DFT results

Q: What does r2SCAN-D4//ωB97X-D3(BJ) give for the gas-phase dissociative electron attachment e⁻ + GeF4(py) → GeF3(py)⁻ (as loosely held pieces) + F (py: pyridine) (remark: not checked against measurements)?
A: The thermochemical threshold at 0 K is 1.94 eV.

Q: What does r2SCAN-D4//ωB97X-D3(BJ) give for the gas-phase dissociative electron attachment e⁻ + RuCp(CO) → Ru(CO)⁻ + Cp (remark: not checked against measurements)?
A: The thermochemical threshold at 0 K is 2.30 eV.

Task: estimate the r2SCAN-D4//ωB97X-D3(BJ) result for the gas-phase dissociative electron attachment e⁻ + GaMeF → GaMe + F⁻ (remark: not checked against measurements).
Answer: thermochemical threshold at 0 K 0.96 eV

Q: What does ωB97M-V//ωB97X-D3(BJ) give for the gas-phase reaction e + Fe(CO)2(NO)2 → NO⁺ + Fe(CO)2(NO) + 2e (remark: not checked against measurements; spin-contaminated)?
A: The thermochemical threshold at 0 K is 10.91 eV.

Task: estimate the ωB97M-V//ωB97X-D3(BJ) result for the reaction HOI(g) + e⁻ → OH(g) + I⁻(g) (remark: not checked against measurements).
Answer: thermochemical threshold at 0 K -0.99 eV

Task: estimate the B2GP-PLYP-D3(BJ)//ωB97X-D3(BJ) result for the gas-phase dissociative ionization e⁻ + Hdmap → CH2NMe2⁺ + CH3CHOH + 2 e⁻ (parent molecule: 1-dimethylamino-2-propanol) (remark: this method's mean absolute error is over its lab check's limit).
Answer: thermochemical threshold at 0 K 8.73 eV

Q: What does PBE0-D3(BJ)//ωB97X-D3(BJ) give for the gas-phase ion-pair formation e⁻ + GeMe3(NHMe) → GeMe2(NHMe)⁺ + CH3⁻ + e⁻ (remark: not checked against measurements)?
A: The thermochemical threshold at 0 K is 9.05 eV.

Task: estimate the PBE0-D3(BJ)//ωB97X-D3(BJ) result for the gas-phase dissociative electron attachment e⁻ + TiCl4(NMe3) → TiCl3(NMe3) + Cl⁻ (remark: not checked against measurements).
Answer: thermochemical threshold at 0 K -0.55 eV

Q: What does CCSD(T)//ωB97X-D3(BJ) give for the electron-induced heterolysis CF3CH2 → CF3⁺ + CH2⁻ in the gas phase (parent molecule: 2,2,2-trifluoroethyl radical) (remark: not checked against measurements)?
A: The thermochemical threshold at 0 K is 12.98 eV.

Q: What does ωB97M-V//ωB97X-D3(BJ) give for the gas-phase ion-pair formation e⁻ + 1,3-C4H6 → CH2CHCHCH⁺ (rearranged) + H⁻ + e⁻ (parent molecule: 1,3-butadiene) (remark: not checked against measurements)?
A: The thermochemical threshold at 0 K is 10.84 eV.

Q: What does ωB97M-V//ωB97X-D3(BJ) give for the gas-phase dissociative ionization e⁻ + SiCl2(NHMe2) → SiCl(NHMe2) + Cl⁺ + 2 e⁻ (remark: not checked against measurements)?
A: The thermochemical threshold at 0 K is 17.56 eV.

Q: What does r2SCAN-D4//ωB97X-D3(BJ) give for the SiH3⁻ + SiCl3 fragmentation channel in DEA to gaseous Si(SiH3)Cl3 (remark: not checked against measurements)?
A: The thermochemical threshold at 0 K is 1.76 eV.

Q: What does ωB97M-V//ωB97X-D3(BJ) give for electron-induced dipolar dissociation (DD) of an isolated GeS molecule into Ge⁺ and S⁻ (remark: not checked against measurements)?
A: The thermochemical threshold at 0 K is 11.10 eV.

Q: What does ωB97M-V//ωB97X-D3(BJ) give for the gas-phase ion-pair formation e⁻ + HfMe(NMe2)2 → HfMe(NMe2)⁺ + NMe2⁻ + e⁻ (remark: not checked against measurements)?
A: The thermochemical threshold at 0 K is 9.50 eV.

Q: What does PBE0-D3(BJ)//ωB97X-D3(BJ) give for the reaction GaCl3(NH3)(g) + e⁻ → GaCl2(NH3)⁺(g) + Cl⁻(g) + e⁻ (remark: not checked against measurements)?
A: The thermochemical threshold at 0 K is 7.57 eV.

Q: What does PBE0-D3(BJ)//ωB97X-D3(BJ) give for the OH⁻ + Pb(OH)2 fragmentation channel in DEA to gaseous Pb(OH)3 (remark: not checked against measurements)?
A: The thermochemical threshold at 0 K is -0.64 eV.

Q: What does PBE0-D3(BJ)//ωB97X-D3(BJ) give for the gas-phase ion-pair formation e⁻ + Mo(NtBu)2(NMe2)2 → Mo(NtBu)(NMe2)2⁻ + NtBu⁺ (rearranged) + e⁻ (remark: not checked against measurements; the double hybrid and the other functionals disagree)?
A: The thermochemical threshold at 0 K is 10.20 eV.

Task: estimate the B2GP-PLYP-D3(BJ)//ωB97X-D3(BJ) result for the gas-phase ion-pair formation e⁻ + MoO2Cl(NEtMe) → MoO2Cl⁻ + NEtMe⁺ (rearranged) + e⁻ (remark: not checked against measurements; a ground state's spin is unsure).
Answer: thermochemical threshold at 0 K 6.79 eV

Q: What does B2GP-PLYP-D3(BJ)//ωB97X-D3(BJ) give for the gas-phase dissociative electron attachment e⁻ + Hf(OMe)4(OH2) → Hf(OMe)3(OH2) + OCH3⁻ (remark: not checked against measurements)?
A: The thermochemical threshold at 0 K is 3.73 eV.

Q: What does r2SCAN-D4//ωB97X-D3(BJ) give for the gas-phase dissociative ionization e⁻ + Si(nPr)F2 → SiF2⁺ + nPr + 2 e⁻ (remark: not checked against measurements)?
A: The thermochemical threshold at 0 K is 12.20 eV.

Q: What does ωB97M-V//ωB97X-D3(BJ) give for the gas-phase dissociative ionization e⁻ + InCl3(PMe3) → InCl2(PMe3) + Cl⁺ + 2 e⁻ (remark: not checked against measurements)?
A: The thermochemical threshold at 0 K is 17.05 eV.

Q: What does B2GP-PLYP-D3(BJ)//ωB97X-D3(BJ) give for the reaction MoH2F3(g) + e⁻ → MoHF3(g) + H⁻(g) (remark: not checked against measurements)?
A: The thermochemical threshold at 0 K is 1.15 eV.

Q: What does ωB97M-V//ωB97X-D3(BJ) give for the gas-phase dissociative ionization e⁻ + Ga(MeCp)Me2 → Ga(MeCp)Me⁺ + CH3 + 2 e⁻ (remark: not checked against measurements)?
A: The thermochemical threshold at 0 K is 8.33 eV.

Q: What does B2GP-PLYP-D3(BJ)//ωB97X-D3(BJ) give for dissociative electron attachment to gas-phase Mn(OAc)2 producing Mn(OAc)⁻ and OAc (remark: not checked against measurements)?
A: The thermochemical threshold at 0 K is 4.04 eV.